compound  space group  case  theory  remark  result  observed
lithium metaborate  C2, monoclinic  -  r2SCAN meta-GGA  without LO-TO splitting  maximum zone-center phonon frequency (no LO-TO splitting) 1430 1/cm  -
c-sodium tetrathioantimonate  -  -  r²SCAN with spin-orbit coupling  -  spin splitting at the bottom of the conduction band with the r2SCAN meta-GGA 0.000 meV; r2SCAN spin splitting at the valence band maximum 0.000 meV; r2SCAN valence-band split-off energy 0.044 eV; r2SCAN Rashba coefficient αR at the CBM 0.00 eV Å; valley splitting Δv of the valence band edge at the r²SCAN level 0.000 meV  -
Hg3 Li1  P6_3/mmc, hexagonal  -  r2SCAN meta-GGA  -  crystallographic density Dx 11.75 g/cc; ΔE vs. competing phases 7 meV/atom; N(EF) 0.30 per eV per atom  -
cubic antiperovskite Sr3BiN  -  temperature: 300  Boltzmann equation in PET-MAD, on a structure that the potential relaxed and DFT didn't  -  average κL at room temperature (MLIP, BTE) 2.92 W m⁻¹ K⁻¹; largest eigenvalue of the κl tensor at room temperature (MLIP + BTE) 2.92 W m⁻¹ K⁻¹; κL along the lowest-κ direction at room temperature (MLIP, BTE) 2.92 W m⁻¹ K⁻¹; κL,max/κL,min at room temperature (MLIP, BTE) 1.00; average lattice thermal conductivity without isotope scattering at room temperature from the Boltzmann transport equation with a machine-learned interatomic potential 2.92 W m⁻¹ K⁻¹; mean relative phonon linewidth at room temperature (BTE, machine-learning potential) 3.7 %  -
KSnCl3  R-3  -  r²SCAN+rVV10  -  volume per atom 32.2 Å^3/atom  -
MgCl2  P-31m  gap: HSE06, wavelength: 589, thickness: 500  r2SCAN meta-GGA  -  calculated EP at the smallest direct gap 1.90 eV  -
LiSr2AgSb2  P-6m2  -  r²SCAN+rVV10, averaged at 300 K  -  average effective mass of holes 0.207 mₑ  -
zirconium monophosphide  Fm-3m, cubic  -  r2SCAN meta-GGA  -  crystallographic density Dx 5.48 g/cc; ΔE vs. competing phases 47 meV/atom; cohesive energy per atom 6.05 eV per atom; N(EF) 0.46 per eV per atom  density 5.43 g/cm³ (α, X-ray)